Simulation summary

r²SCAN+rVV10 predicts that the reaction [C6H6N]* + MoCl5 → Cl* + [C6H6N]MoCl4 at a full inhibitor layer of aniline (bound by aniline + OH* → C6H6N* + H2O; 2.7 per nm²), less one molecule per cell, on amorphous TiO2 surface with an OH density of 4.1 nm⁻² (in-plane cell area 1.46 nm²) (remark: not checked against measurements; one patch of a glass that a learned potential made; the separated products may be too high) has an overall reaction energy, separated reactants to separated products of -0.88 eV.
PBE0-D3(BJ)//ωB97X-D3(BJ) predicts that the oxidative addition IrCl(CO)2(g) + NH3(g) → IrH(NH2)Cl(CO)2(g) (remark: the same calculation in ωB97M-V missed its lab check on transition metals' reaction enthalpies) has a H(products) − H(reactants) at 298 K of -46.3 kJ/mol.
r²SCAN+rVV10 predicts that Pca2₁ Hf0.5Zr0.5O2 with 6.25% Ba on cation sites, compensated by vacancies on 3.12% of O sites ((111) thin film under -2% biaxial strain, one quasirandom Hf15Zr15Ba2O62 supercell) (remark: not checked against measurements) has an average low-frequency dielectric constant at constant strain of 22.9, an out-of-plane static dielectric constant at fixed strain of 25.4, a tr(ε_∞)/3 of 4.85, a clamped static relative permittivity along a (long axis) of 20.2, a strain-clamped static dielectric constant ε_bb of 21.8 and a static relative permittivity ε_r along the polar c-axis at constant strain of 26.7.
rev-vdW-DF2//r²SCAN+rVV10 gives Zn(iPr)2 adsorbed on α-cristobalite SiO2(101) with 4.9 single silanols per nm² (molecularly adsorbed at 0.61 per nm²) (remark: the same calculation in r2SCAN+rVV10 missed its lab check) an adsorption energy, defined as E(adsorbate/surface) − E(surface) − E(free adsorbate) of -0.58 eV.
HSE06 ΔSCF on r²SCAN+rVV10 geometries gives a surface N atom (bonded to 2 H and Al, and to Al of the adsorbate; accepting an H bond from N, donating 2 H bonds to N; 0.1 Å above the adsorbate-free surface's top heavy atom) beside intact adsorbed AlMe3 on AlN(0001) with its top Al layer fully capped by NH2 and NH3 in a 3:1 ratio (at a coverage of 1.00/nm²) (remark: its lab check passed, but had no case like this; the slab has an unscreened polarization field; the slab's own field lowers the top's lines by roughly 0.55 eV against the substrate's) a N 1s core-level binding energy (CLBE, from the surface's pre-adsorption vacuum level, aligned to one measured peak) of 401.97 eV and a N 1s chemical shift referenced to the substrate's own N 1s line of 1.21 eV.
HSE06 (relaxed in HSE06) gives N_O in low-density a-InGaZnO4 (5.53 g/cm³) (O site with Zn–O bonds of 2.07 and 2.17 Å and In–O bonds of 2.09 and 2.15 Å before substitution) (remark: a learned potential made the glass; not checked against measurements, and a related check on crystals missed; one site in one model) an effective two-electron correlation energy (U_eff) of 0.78 eV.
scalar-relativistic r²SCAN predicts that a neutral B atom interacting with a neutral Ge atom in vacuum (lowest state found, φ defined by V(r) = (Z_1Z_2e²/4πε_0r)φ(r)) (remark: not checked against measurements) has a φ(r = 0.1 Å) of 0.484, a φ(r = 0.125 Å) of 0.420, a φ(r = 0.15 Å) of 0.364, a φ(r = 0.2 Å) of 0.275, a φ(r = 0.25 Å) of 0.213 and a φ(r = 0.3 Å) of 0.171.
PBEsol predicts that Sn on the P site in zincblende gallium phosphide in F-43m, #216 (in the q = -1 charge state) has a direction-independent on-site spring constant k of tin of 12.9 eV/Å².
PBE0-D3(BJ)//ωB97X-D3(BJ) gives the gas-phase dissociative electron attachment e⁻ + GeCl3(Me-amd) → GeCl3⁻ + Me-amd (Me-amd: N,N'-dimethylacetamidinato) (remark: not checked against measurements) a thermochemical reaction threshold ΔE(0 K) of -0.52 eV.
rev-vdW-DF2 gives Mo((CH3)3CN)2Cl2 adsorbed on Mo(110) (remark: some starts fell apart, so it may be short-lived) a ΔZPVE on adsorption of -0.07 eV, a q_ads (Bader) of -1.82 e, an adsorption-induced work function change at a coverage of one adsorbate per 1.75 nm² of -0.96 eV and a highest adsorbate normal-mode frequency (harmonic approximation) of 3022 cm⁻¹.
r²SCAN+rVV10 gives single Ru atom on unsupported 1H-phase WSe2 monolayer with one W atom removed (adsorption from the upper side, relaxed) (remark: this method missed its lab check) a z − z_mid, with z_mid the mid-plane of the sheet of 2.51 Å.
HISS gives an O vacancy–N complex near the amorphous Al2O3/bixbyite In2O3(001) interface (d_int = 5.2 Å (in a-Al2O3, from interface #1)) (remark: one site in one model; shallow levels aren't counted; the passivant doesn't stay bonded at the defect; includes a wider rearrangement of the stack) a lowest-energy charge state when the Fermi level lies at the valence band edge of bixbyite In2O3 of 4 e and an energetically favored defect charge for a Fermi energy at the bottom of the bixbyite In2O3 conduction band of -1 e.
scalar-relativistic LDA gives an isolated pair of neutral Si and Lu atoms (lowest electronic state found, relative to the separate atoms) (remark: not checked against measurements) an interatomic potential at 0.6 Å of 766.9 eV, an interatomic potential at 0.7 Å of 447.5 eV, an interatomic potential at 0.8 Å of 278.1 eV, an interatomic potential at 0.9 Å of 178.1 eV, an interatomic potential at 1 Å of 114.0 eV and an interatomic potential at 1.1 Å of 72.47 eV.
HSE06 predicts that Sn migration by the interstitial mechanism in Si2N2O in Cmc21 (path: the lowest for long-range travel along one line, charge +2) (remark: not checked against measurements) has a migration energy ΔE_m of 0.96 eV, a pressure derivative of the migration barrier, dE_m/dP of 1.8 Å³, a dE_m/dε for in-plane biaxial strain, (001) plane (ε > 0 in tension) of -29 meV/% and a strain derivative of the migration barrier for uniaxial stress along [100] (tensile strain positive) of 24 meV/%.
r²SCAN-D4//ωB97X-D3(BJ) gives the gas-phase dissociative electron attachment e⁻ + SiF2BrI → SiF2I + Br⁻ (remark: not checked against measurements) a thermochemical reaction threshold ΔE(0 K) of 0.61 eV.
r2SCAN predicts that wurtzite AlN doped with 4.17% Gd on the cation sites (unstressed, disorder represented by a single Al46Gd2N48 quasirandom cell) (remark: not checked against measurements) has a cell parameter a of 3.138 Å and a c-axis lattice constant of 5.017 Å.
LAK on r²SCAN geometries gives an O atom (bonded to 2 In and 2 Zn; 3.44 Å from the defect) at interstitial H (charge -1; as H on metal; nearest metals In at 1.8 Å, Ga at 2.2 Å, Zn at 2.3 Å, In at 3.1 Å and In at 3.3 Å) in amorphous mixed oxide of indium, gallium and zinc in the atomic proportions 3:1:2 (remark: such values missed their lab check; a learned potential made the glass; usually not the lowest form at this charge; the sign means little, as η is near 1) a ¹⁷O quadrupolar coupling constant C_Q of -2.36 MHz.
HSE06 predicts that BaPb3-type yttrium trialuminide (cell and coordinates from the r²SCAN meta-GGA) has a resistivity–mean free path product for transport along a, constant-λ approximation of 20.2 ×10⁻¹⁶ Ω m², a ρ₀λ product along c (constant mean free path approximation) of 18.0 ×10⁻¹⁶ Ω m² and a ρλ product (constant mean free path, from the direction-averaged conductivity) of 19.4 ×10⁻¹⁶ Ω m².
r²SCAN+rVV10 gives the reaction O-H* + O-Hf(NMe2)3* → (O)2Hf(NMe2)2* + HNMe2 (later ligand exchange; following O-H* + Hf(NMe2)4 → O-Hf(NMe2)3* + HNMe2; the grafted Hf is bonded to one O and one OH of the surface) on amorphous HfO2 surface with an OH density of 6.7 nm⁻² (in-plane supercell area 1.19 nm²) (remark: one patch of a glass that a learned potential made) a zero-point energy correction to the activation energy of -0.04 eV and a zero-point vibrational contribution to the energy of reaction to the separated products of 0.01 eV.
transition-state theory on rev-vdW-DF2//r²SCAN+rVV10 predicts that the reaction [C6H6N]* + MoCl5 → Cl* + [C6H6N]MoCl4* at a full inhibitor layer of aniline (bound by aniline + OH* → C6H6N* + H2O; 3.9 per nm²) on amorphous Ta2O5 surface with an OH density of 4.7 nm⁻² (in-plane cell area 1.27 nm², pressure of the gas 10 Pa) (remark: not checked against measurements; from a constrained structure, not a true saddle; in the adsorbed product the ligand only bridges to the surface; one patch of a glass that a learned potential made; the slab has a lower form; the top may be a constrained point on the way into the layer; with estimated vibrations) has a decadic logarithm of the reverse reaction rate constant, k in s⁻¹, at 400 °C of 11.1.
ωB97M-V/SMD//B3LYP-D4 predicts that the intermediate in the aqueous cleavage of the Si-C bond of SiF3-CH3 (a cluster model of a low-k organosilicate) by acid hydrolysis with H3O⁺ (1 further explicit water, etchant at 1 mol/L, associative path; at this point: adduct) has a bond order (Wiberg) of the Si–C linkage to the departing fragment of 0.83, an intrinsic atomic orbital (IAO) charge on the Si center of 1.95 e, a net atomic charge of the leaving C from IAO population analysis of -0.94 e and a Wiberg bond order of the new Si–O bond of 0.31.
PBE0-D3(BJ)//ωB97X-D3(BJ) predicts that the gas-phase ion-pair dissociation e⁻ + AlCl(OH) → Al(OH)⁺ + Cl⁻ + e⁻ (remark: not checked against measurements) has a thermochemical reaction threshold ΔE(0 K) of 8.47 eV.
r²SCAN+rVV10 predicts that rutile TiO2 with 1 Hf for Ti in 8 formula units ((101) film clamped to the lattice of MoO2, space group P1, the ideal rutile cell's axes) (remark: this method missed its lab check; for one orientation of the dopants; the cell is polar, so this may be a frozen ferroelectric's response; r2SCAN+rVV10 missed a lab check of how strain shifts anatase's soft mode; undoped rutile TiO2 comes out much too soft) has a soft TO mode frequency for E ∥ a of 52 cm⁻¹, a soft TO mode frequency for E ∥ b of 52 cm⁻¹, a soft phonon frequency for polarization along c of 89 cm⁻¹, a Δε_soft/ε_ion along a of 0.17, a soft-mode dielectric strength normalised to the sum over all polar phonons (E ∥ b) of 0.24 and a fraction of the c-axis ionic permittivity due to the soft mode of 0.38.
r²SCAN-D4/SMD//B3LYP-D4 with no outer waters gives the conversion of aqueous [Fe(H2O)6]²⁺ to [Fe(C3H4N2)(OH)(H2O)4]⁺ by uptake of C3H3N2⁻ and loss of H2O (ligand, in any protonation state: imidazole) (remark: the same calculation in ωB97M-V/SMD missed its lab check; the method's mean absolute error on like measurements is 8.8 log units) a lg K for complex formation at 25 °C of 12.8.
PBEsol + Boltzmann transport with a constant mean free path predicts that RbCu4S3 in P4/mmm (r2SCAN structure) (remark: the same calculation in r2SCAN missed its lab check; so anisotropic that a polycrystal's value can lie far from the mean) has an ordinary Hall effect (OHE) coefficient in a weak a-axis magnetic field at 295 K (negative for electrons) of 11.8 ×10⁻¹⁰ m³/C, a low-field ordinary Hall coeff. (295 K, B ∥ c, n-type negative) of 6.99 ×10⁻¹⁰ m³/C and an ordinary R_H at 295 K (low-field limit, directional average, negative if electron-like) of 10.2 ×10⁻¹⁰ m³/C.
ωB97M-V/SMD//B3LYP-D4 predicts that aqueous-phase HF2⁻-induced scission of the silicon–oxygen bond in SiF3-OPO(OH)2 (a cluster representing phosphorus-doped silica glass) (with 3 extra explicit water molecules and 1 M etchant, via an associative route) (remark: this method missed its lab check; the change with temperature is unreliable) has an activation free energy at 80 °C (largest rise from the reactants or any earlier minimum) of 30.3 kJ/mol and a log10 of the pseudo-first-order Eyring rate constant per bond in s⁻¹ at 80 °C and 1 mol/L etchant of 8.4.
HSE06 gives TiP-type zirconium monoarsenide (cell and coordinates from the r²SCAN meta-GGA) an areal ballistic conductance for transport normal to the (0001) plane of 0.214 ×10¹⁵ S/m², an areal ballistic conductance for transport normal to the (10-10) plane of 0.283 ×10¹⁵ S/m², an areal ballistic conductance for transport normal to the (11-20) plane of 0.289 ×10¹⁵ S/m² and an areal ballistic conductance for transport normal to the (10-11) plane of 0.280 ×10¹⁵ S/m².
CCSD(T)//ωB97X-D3(BJ) predicts that gaseous CoO(OH)2 (name: dihydroxooxocobalt) (remark: not checked against measurements) has a VIE of 10.76 eV, a vertical electron affinity (VEA) of 2.20 eV, an EA (adiabatic) of 3.11 eV and a vertical detachment energy of the anion of 4.03 eV.
RPBE gives off-center O on Ni's site in nickel monoaluminide in Pm-3m, #221 (remark: not checked against measurements) a relative formation energy of O (most stable site = 0) under extreme Ni-rich conditions, at which a native defect forms at no energy cost of 0.00 eV, a relative formation energy of O (most stable site = 0) under extreme Al-rich conditions, at which a native defect forms at no energy cost of 0.00 eV and a relative formation energy of O (most stable site = 0) at chemical potentials midway between the two limits of 0.00 eV.
optB88-vdW//r²SCAN+rVV10 gives benzoic acid adsorbed on clean W(110) (in-plane cell area 1.13 nm²) (remark: not checked against measurements) an E_ads of the molecule (negative = bound) of -3.42 eV.
r²SCAN+rVV10 predicts that wurtzite GaN carrying Be on the cation sublattice at 4.17% site occupancy and O on the anion sublattice at 4.17% site occupancy (single-domain, fully relaxed Ga46Be2N46O2 supercell, one special quasi-random structure) has an electronic (clamped-ion) part of the piezoelectric coefficient e33 of -0.85 C/m2, an internal-strain term of e33 of 1.70 C/m2 and an elastic stiffness coefficient C33, clamped-ion contribution of 465 GPa.
LC-ωPBE-D3(BJ)/SMD//B3LYP-D4 gives the aqueous oxidation of the Ga-P bond of GaCl2(H2O)-PH2 (a cluster model of GaP) by H2O2 (3 further explicit waters, etchant at 1 mol/L, multistep oxidation) (remark: this method missed its lab check; the change with temperature is unreliable; B3LYP-D4 and ωB97M-V disagree, so the saddle may be misplaced; the metal has fewer neighbors than in many solids, so may react far more easily than its film; the metal may hold too few waters; ωB97M-V's barriers on metals are below measured ones) a log10 of the pseudo-first-order Eyring rate constant per bond in s⁻¹ at 80 °C and 1 mol/L etchant of -7.1.